Task: estimate the r²SCAN result for intermetallic Nb₂Ir₂InBi in I4̄2d, No. 122.
Answer: In 5p electron count per atom (filled states) 2.4, VBM-referenced center of mass of the occupied In 5p partial DOS -2.45 eV, Bi 6s electron count per atom (filled states) 1.6, VBM-referenced center of mass of the occupied Bi 6s partial DOS -11.86 eV, Bi 6p electron count per atom (filled states) 3.4 and VBM-referenced center of mass of the occupied Bi 6p partial DOS -3.76 eV